Computed values

According to rev-vdW-DF2//r2SCAN+rVV10, the etch step (*N)SiCl3 + HCl(g) + H2O(g) → *NH + H2O(g) + SiCl4(g) (HCl breaking the last Si-N back bond, with H2O as the proton's relay; once the site has reacted with 2 HCl) on (0001)-oriented β-Si3N4 capped with Cl and NH at respective areal densities of 6.0 and 6.0 per nm² (periodic slab with a lateral area of 1.50 nm²) (remark: r2SCAN+rVV10 missed its lab check on barriers; includes the strain of a crowded layer) has an activation barrier relative to the adsorbed reactants of 1.38 eV, a transition-state energy relative to the separated reactants of 0.77 eV, an activation energy of the reverse reaction starting from the adsorbed products of 2.58 eV and an overall energy barrier (largest increase from any state to a subsequent one, including desorption) of 1.38 eV.

According to r2SCAN+rVV10, an α-In2Se3-type monolayer of In2SeTe2 (Se-In-Te-In-Te from the bottom) (the polar form is the one with its fourfold metal below, uniform polarization reversal at fixed lattice, starting with the fourfold metal below and sixfold above, s is the path length over all atoms) (remark: not checked against measurements; rough, as the gap is nearly or fully closed) has a middle-anion height above the mean metal plane at s = 5.27 Å of -0.44 Å.

At the collision-limit rate theory on ωB97M-V//ωB97X-D3(BJ) level, gas-phase abstraction from AlH(CH3)2 by atomic bromine to form Al(CH3)2 and HBr (remark: no saddle was found, and the real rate may be far lower; the pair may be trapped as a complex) shows an upper bound on log10(reaction probability per collision) at 100 °C (high-pressure limit) of -0.2, an upper bound on log10(reaction probability per collision) at 200 °C (high-pressure limit) of -0.2, an upper bound on log10(reaction probability per collision) at 300 °C (high-pressure limit) of -0.1 and an upper bound on log10(reaction probability per collision) at 400 °C (high-pressure limit) of -0.1.

According to r2SCAN+rVV10, the band of the bend of OH bonded to C and Hf (mixed with the wag of CH2 bonded to C and O; twist of CH2 bonded to C and O; the higher in wavenumber of 2 such; one mode per cell) at the reacting site after the step O-HfCl3* + glycol → O-HfCl2(OCH2CH2OH)* + HCl (earlier: HfCl4 binds at O-H and loses Cl as HCl) on α-cristobalite SiO2(101) with 4.9 single silanols per nm² (1.6 nm² cell) (remark: not checked against measurements; the product may have lower forms) has an absolute IR intensity A per cell (E-field perpendicular to the surface) of 9.6 km/mol.

According to rev-vdW-DF2, an ordered monolayer of the phosphonic acid C18H39O3P (R-PO(OH)2 → RPO3* + H2, R = octadecyl) on (111) face of bare gold (packing density 3.43 molecules/nm², 1 per supercell) (remark: this kind of calculation missed its lab check; such changes were mostly too negative; without the herringbone reconstruction) has a Φ_coated − Φ_uncoated of -0.09 eV.

According to HSE06 on r2SCAN geometries, a Ga atom (bonded to 4 O; 3.52 Å from the defect) at interstitial H (charge -1; as H on metal; nearest metals Ga at 1.6 Å, Ga at 2.5 Å, Zn at 2.6 Å, Ga at 2.9 Å and Ga at 3.1 Å) in amorphous Ga-Zn mixed oxide with a molar Ga-to-Zn ratio of 2:1 (remark: such values missed their lab check; a learned potential made the glass; usually not the lowest form at this charge) has a ⁷¹Ga quadrupolar coupling constant C_Q of -19.3 MHz.

At the G0W0@ωB97X-D3(BJ)//ωB97X-D3(BJ) level, gaseous HfCp(NH2)2 (name: diamido(cyclopentadienyl)hafnium) (remark: not checked against measurements) shows an E_B of occupied level 1 (numbered from the HOMO, degenerate levels grouped) of 5.7 eV, an E_B of occupied level 2 (numbered from the HOMO, degenerate levels grouped) of 9.0 eV, an E_B of occupied level 3 (numbered from the HOMO, degenerate levels grouped) of 9.2 eV, an E_B of occupied level 4 (numbered from the HOMO, degenerate levels grouped) of 9.2 eV, an E_B of occupied level 5 (numbered from the HOMO, degenerate levels grouped) of 12.3 eV and an E_B of occupied level 6 (numbered from the HOMO, degenerate levels grouped) of 13.1 eV.

At the DFT (r2SCAN) level, an O atom (bonded to 3 In; 3.62 Å from the defect) at interstitial H (charge -1; as H on metal; nearest metals In at 1.9 Å, In at 2.0 Å, In at 2.9 Å, In at 3.3 Å and In at 3.4 Å) in amorphous form of In2O3 (remark: not checked against measurements; a learned potential made the glass; the structure isn't a minimum in HSE06; usually not the lowest form at this charge; without the cell's charged background, about 0.2 eV higher per unit of positive charge; with the core hole its sign may differ) shows an O 1s XPS binding energy shift (initial-state approximation) referenced to the mean of all O sites in the defect-free film of -0.07 eV and an O 1s binding energy shift in the initial-state approximation, relative to the same atom without the defect of -0.11 eV.

According to DFT (r2SCAN), a Ga atom (bonded to 4 O; 3.59 Å from the defect) at an O vacancy holding one H (charge +1; as H on metal; the missing O was bonded to 2 In, 1 Ga and 1 Zn; nearest metals Ga at 2.1 Å, In at 2.2 Å, Zn at 2.3 Å, In at 2.9 Å and Ga at 3.5 Å) in a-InGaZnO (In:Ga:Zn = 2:3:1) (remark: such values missed their lab check; a learned potential made the glass) has a ⁷¹Ga quadrupolar coupling constant C_Q of -15.5 MHz and an electric field gradient asymmetry parameter of 0.13.

At the r2SCAN + one-dimensional multiphonon theory with HSE06 coupling level, the As_Ga-Vac_Ga associate in zinc blende gallium(III) arsenide [F-43m, no. 216] (total magnetic moment 2 μB for q = +1 and 1 μB for q = 0) (remark: the same atoms are lower as another defect; the spin is unsure; depends on the cell's size; such values missed their lab check badly, and real capture can be far faster) shows a hole capture cross section by direct multiphonon emission at 300 K for the defect in charge state 0 of 1.1e-14 cm².

At the PBE0-D3(BJ)//ωB97X-D3(BJ) level, gaseous Cr(C6H6) (name: (benzene)chromium) (remark: not checked against measurements) shows a vertical ionization potential of 5.51 eV, an adiabatic ionisation potential (AIP) of 5.36 eV, a vertical electron affinity (VEA) of -0.08 eV, an EA (adiabatic, anion made up of loosely associated fragments) of 0.26 eV and a VDE (fragmented anion, loosely held together) of 0.44 eV.

According to r2SCAN+rVV10, antipolar o-ZrO2 (Pbca) with 3.12% of cation sites occupied by Ge and 3.12% by Ti (zero stress, one Zr30GeTiO64 special quasirandom structure (SQS)) has an O effective coordination number of 3.4 and a mean O bond length of 2.132 Å.

According to optB88-vdW//rev-vdW-DF2, AlH2Cl* → AlH2* + Cl* on D0₂₃-ZrAl3(110), Al-terminated (remark: this method puts whole depositions too far uphill) has a Δ_rE for separately adsorbed species of 0.17 eV.

According to r2SCAN+rVV10, the reaction InMe2* → InMe* + Me* (further dissociation; following InMe3 → InMe2* + Me*; the grafted In is bonded to two O of the surface) on bare wurtzite ZnO(10-10) (1.34 nm² cell) has a Bader atomic charge Q(O) of the reacting atom in the transition-state structure of -1.28 e, a Bader atomic charge Q(Zn) of the reacting atom in the transition-state structure of 1.10 e, a Bader atomic charge Q(In) of the reacting atom in the transition-state structure of 1.56 e and a Bader atomic charge Q(C) of the reacting atom in the transition-state structure of -0.34 e.

According to HSE06+D3(BJ), the O interstitial near the amorphous Al2O3/monolayer MoS2 interface (2.1 Å into the amorphous Al2O3 from interface 1, bonded to 1 Al + 1 O at charge +2, bonded to 2 Al + 1 H at charge -2, Fermi level at the VBM of monolayer MoS2, against O2 molecules) (remark: one site in one model; includes a wider rearrangement of the stack; not converged with the cell's size; an unsure charge correction; not checked against measurements) has a ΔE_f, charge state +2 of 0.13 eV.

At the r2SCAN+rVV10 level, layered hexagonal (held flat) AlN with Ga on 8.33% of the cation sites and Gd on 8.33% of the cation sites (stress-free, one quasi-random Al40Ga4Gd4N48 cell) (remark: the same calculation in HSE06 missed its lab check; 4f levels left out) shows a theoretical electronic band gap (counting any defect levels) of 3.08 eV.

At the r2SCAN+rVV10 on rev-vdW-DF2 geometries level, an ordered monolayer of the thiol C11H22S (R-SH → RS* + ½ H2, R = undec-10-enyl) on bare RuAl(110) (5.32 molecules per nm², 2 per cell) (remark: this kind of calculation missed its lab check; r2SCAN+rVV10's magnetism here may be an artefact; such changes were mostly too negative) shows a Φ_coated − Φ_uncoated of -1.08 eV.

According to DFT (r2SCAN), a Ga atom (with a share of the trapped electrons; neighbours O at 1.90, 1.90 and 1.94 Å; nearest metal Ga at 2.65 Å; 1.55 Å from the defect) at an O vacancy (charge 0; the missing O was bonded to 3 Ga; nearest metals Ga at 1.5 Å, Ga at 1.6 Å, Ga at 2.1 Å, Ga at 3.3 Å and Ga at 3.4 Å) in amorphous In-Ga mixed oxide with a molar In-to-Ga ratio of 1:5 (remark: such values missed their lab check; a learned potential made the glass; the sign means little, as η is near 1) has a ⁷¹Ga quadrupolar coupling constant C_Q of -17.4 MHz and an electric field gradient asymmetry parameter of 0.96.

According to HSE06 ΔSCF on r2SCAN+rVV10 geometries, an N atom (bonded to 2 H and N, and to Hf of the surface; donating an H bond to O) of intact adsorbed N2H4 on HfO2(001) (monoclinic, aminated, 3.8 bridging NH2 + 3.8 bridging OH per nm²) (coverage = 0.95/nm2) (remark: not checked against measurements; the surface is metastable, as it has a lower form) has a N 1s core-level shift with respect to N bound to 2 H and another N in gaseous N2H4 of -0.54 eV.

According to ωB97M-V/SMD//B3LYP-D4, the oxidation of Si(OH)F2-CH3 (a cluster model of low-k organosilicate glass, OSG) at the Si-C bond by H2O2 in the presence of F⁻ in water (stepwise oxidation by 1 molar preassociated etchant with 3 added explicit waters) (remark: this method missed its lab check; the change with temperature is unreliable; probably too high, as this functional overestimates saddles with a long O-O bond) has an effective activation Gibbs energy at 80 °C (maximum rise above the lowest preceding minimum, reactants included) of 139.8 kJ/mol and a lg(k/s⁻¹) per bond from Eyring theory at 80 °C and c(preassociated etchant) = 1 mol/L of -7.8.

According to rev-vdW-DF2, HF* on F-precovered Ru(0001), 11.8 F nm⁻² (simulation cell of 1.02 nm² in the surface plane) (remark: an adsorbed state may be short-lived) has a d(F_ads–Ru_surf), shortest of 2.11 Å and an adsorbate F–H bond length of 1.07 Å.

At the rev-vdW-DF2 level, one Ag atom filling a monovacancy 4.6 Å beneath the Mo(100) surface shows a vertical position of Ag above the clean surface's outermost atoms of -4.60 Å, an off-center displacement of Ag of 0.01 Å, an Ag–Mo NN distance of 2.78 Å, a Bader charge on Ag of -0.61 e and a maximal displacement magnitude among host atoms of 0.07 Å.

According to DD-PBE0 on HSE06 geometries, the point defect Cu_Hf in hafnon (hafnium orthosilicate) (charge 0, spin 3/2, about Cs symmetry, nucleus: Cu with 6 O at 1.98 to 2.18 Å, part of the defect and with the most spin) (remark: a lower, rearranged state exists; the ground state is unsure) has a ∫(ρ↑ − ρ↓) dV over the atom's Voronoi cell of 1.096 electrons.

At the r2SCAN ΔSCF level, the Ga_Al-N_i associate in wurtzite aluminium nitride (charge -3, atom: Al with 5 N at 1.85 to 2.06 Å, 2.0 Å from the defect) (remark: such values missed their lab check, which had only other elements) shows an Al 2p core-level shift relative to the perfect crystal of -1.95 eV, an Al 2p BE shift due to initial-state effects, relative to the perfect lattice of -1.84 eV and a screening contribution to the Al 2p binding-energy shift with respect to the pristine crystal of -0.11 eV.